interstitial H near SiO₂ on Si-strained Si₀.₅Ge₀.₅(001), 0.6 Å inside a-SiO₂ from interface 1, Si coordination number 2 (q = +1) and 1 (q = -1); DFT-r2SCAN (remark: one site in one model; one charge is only metastable; its rebonding leaves an atom further out short of a bond; the same calculation in HSE06 missed its lab check); thermodynamic charge-state transition energy (+1/-1) from the valence band top of Si₀.₅Ge₀.₅: -0.05 eV; thermodynamic charge-state transition energy (0/-1) from the valence band top of Si₀.₅Ge₀.₅: -0.10 eV